Calculated properties

MgCd₂S₃ (space group Pmn2₁, No. 31), Sb_{S} (next to 4 Cd), Sb doping level: 16.7%; r²SCAN; lattice constant a: 3.960 Å; lattice constant b: 12.62 Å; lattice constant c: 6.127 Å; mean distance from the doped site to its 4 nearest neighbours: 2.815 Å; change in volume per atom: 4.408 %
TiSSe (space group R3m); PBE+D3(BJ); lattice constant a: 3.374 Å; lattice constant c: 17.78 Å; density: 4.516 g/cm³; mean distance to the nearest neighbour: 2.465 Å; mean spacing of the layers: 5.927 Å